Computed values

GGA-PBEsol gives polar o-HfO2 with 3.12% of the cations replaced by Mg and 1.56% of the O sites left vacant as compensation (single-domain (111) epitaxial film at +3% in-plane biaxial strain, single Hf31MgO63 SQS, 1 ∥ long axis, 3 ∥ polarization defined relative to the fluorite phase) (remark: not checked against measurements; functionals disagree widely) a piezoelectric constant e33 of -1.42 C/m2.
DFT-LDA predicts that polar orthorhombic ZrO2 (space group Pca2₁) ((001) film with ε_xx = ε_yy = +2% in the film plane, monodomain, index 1 for the long axis, index 3 for the polarization direction relative to fluorite) (remark: not checked against measurements) has a piezoelectric constant e33 of -2.35 C/m2, a piezoelectric constant e31 of -2.21 C/m2, a piezoelectric constant e32 of -1.93 C/m2, a piezoelectric constant e15 of -0.44 C/m2 and a piezoelectric constant e24 of 0.63 C/m2.
r2SCAN meta-GGA gives polar orthorhombic (Pca21) ZrO2 with N on 3.12% of the anion sites and compensating vacancies on 1.56% of the O sites ((001) film at +2% biaxial strain, Zr32O61N2 cell, single domain, axis 1 the long one and 3 along the polarization as counted from fluorite) (remark: not checked against measurements) a piezoelectric constant e33 of -1.77 C/m2, a piezoelectric constant e31 of -3.01 C/m2, a piezoelectric constant e32 of -2.00 C/m2, a piezoelectric constant e15 of -0.55 C/m2 and a piezoelectric constant e24 of 0.53 C/m2.
GGA-PBEsol predicts that wurtzite AlN co-doped with Mg (8.33% of cation sites) and Ta (4.17% of cation sites) (zero stress, single Al42Mg4Ta2N48 SQS, monodomain state) (remark: not checked against measurements) has a piezoelectric constant e33 of 1.78 C/m2, a piezoelectric constant e31 of -0.63 C/m2, a piezoelectric constant e15 of -0.32 C/m2 and an effective e31 of a clamped film of -1.30 C/m2.
HSE06 hybrid DFT gives wurtzite AlN co-doped with Sr (12.5% of cation sites) and Ti (12.5% of cation sites) (zero stress, single Al36Sr6Ti6N48 SQS, monodomain state) (remark: not checked against measurements) a piezoelectric constant e33 of 1.25 C/m2, a piezoelectric constant e31 of -0.42 C/m2, a piezoelectric constant e15 of -0.31 C/m2 and an effective e31 of a clamped film of -0.90 C/m2.
r2SCAN meta-GGA gives wurtzite-type AlN containing O at 6.25% of anion sites and charge-balancing cation vacancies at 2.08% of cation sites ((0001) film at +3% biaxial strain, Al47N45O3 cell, single domain) (remark: not checked against measurements) a piezoelectric constant e33 of 2.08 C/m2, a piezoelectric constant e31 of -0.52 C/m2, a piezoelectric constant e15 of -0.12 C/m2 and an effective e31 of a clamped film of -1.28 C/m2.
r²SCAN+rVV10 predicts that wurtzite AlN co-doped with Mg (4.17% of cation sites) and Si (4.17% of cation sites) (zero stress, single Al44Mg2Si2N48 SQS, monodomain state) (remark: not checked against measurements) has a piezoelectric constant e33 of 1.50 C/m2, a piezoelectric constant e31 of -0.60 C/m2, a piezoelectric constant e15 of -0.32 C/m2 and an effective e31 of a clamped film of -1.02 C/m2.
GGA-PBEsol predicts that polar orthorhombic (Pca21) Hf0.5Zr0.5O2 with Pb on 6.25% of the cation sites and compensating vacancies on 3.12% of the O sites (stress-free, one quasi-random Hf15Zr15Pb2O62 cell, single domain, axis 1 the long one and 3 along the polarization as counted from fluorite) (remark: not checked against measurements) has a piezoelectric constant e33 of -1.29 C/m2, a piezoelectric constant e31 of -1.54 C/m2, a piezoelectric constant e32 of -1.71 C/m2, a piezoelectric constant e15 of -0.22 C/m2 and a piezoelectric constant e24 of 0.65 C/m2.
GGA-PBEsol predicts that wurtzite AlN with Zn on 8.33% of the cation sites and Ti on 8.33% of the cation sites ((0001) film at 0% biaxial strain, one quasi-random Al40Zn4Ti4N48 cell, single domain) (remark: not checked against measurements) has a piezoelectric constant e33 of 1.83 C/m2, a piezoelectric constant e31 of -0.63 C/m2, a piezoelectric constant e15 of -0.29 C/m2 and an effective e31 of a clamped film of -1.33 C/m2.
HSE06 hybrid DFT gives polar orthorhombic (Pca21) ZrO2 with Y on 9.38% of the cation sites and V on 9.38% of the cation sites (zero stress, single Zr26Y3V3O64 SQS, single domain, axis 1 ∥ long axis, axis 3 ∥ P (fluorite reference)) (remark: not checked against measurements; the polar phase is strongly distorted; functionals disagree widely) a piezoelectric constant e33 of -1.18 C/m2.
r2SCAN meta-GGA gives polar orthorhombic (Pca21) Hf0.5Zr0.5O2 with Mg on 3.12% of the cation sites and compensating vacancies on 1.56% of the O sites ((111) film at +1% biaxial strain, one quasi-random Zr16Hf15MgO63 cell, single domain, axis 1 the long one and 3 along the polarization as counted from fluorite) (remark: not checked against measurements) a piezoelectric constant e33 of -1.19 C/m2, a piezoelectric constant e31 of -2.15 C/m2, a piezoelectric constant e32 of -1.67 C/m2, a piezoelectric constant e15 of -0.35 C/m2 and a piezoelectric constant e24 of 0.66 C/m2.
r²SCAN+rVV10 predicts that wurtzite AlN with Mg on 16.7% of the cation sites and Ti on 16.7% of the cation sites ((0001) film at +2% biaxial strain, one quasi-random Al32Mg8Ti8N48 cell, single domain) (remark: not checked against measurements) has a piezoelectric constant e33 of 2.63 C/m2, a piezoelectric constant e31 of -0.51 C/m2, a piezoelectric constant e15 of -0.10 C/m2 and an effective e31 of a clamped film of -2.13 C/m2.